We ran GGA-PBEsol on the (0 1 0) face of monoclinic AgAu₃Sn in C2/c (film thickness 14.8 Å) and found that its mean nearest-neighbour distance is 2.843 Å, its separation of the film's two opposite outermost atomic planes is 13.05 Å and its minimum interatomic distance is 2.759 Å.

When the (1 1 0) face of Heusler YCu₂In in Fm-3m (film thickness 6.9 Å) is calculated with r²SCAN, the mean nearest-neighbour distance is 2.770 Å, the separation of the film's two opposite outermost atomic planes is 4.848 Å and the minimum interatomic distance is 2.756 Å.

When the (1 1 0) face of orthorhombic NbW₂Mo₄ in Fmmm (film thickness 6.4 Å) is calculated with r²SCAN, the mean nearest-neighbour distance is 2.613 Å, the separation of the film's two opposite outermost atomic planes is 5.035 Å and the minimum interatomic distance is 2.575 Å.

We ran r²SCAN on the (1 1 0) face of tetragonal Au₃InSb₂ in I4/mmm (film thickness 5.6 Å) and found that its mean nearest-neighbour distance is 2.739 Å, its separation of the film's two opposite outermost atomic planes is 2.999 Å and its minimum interatomic distance is 2.720 Å.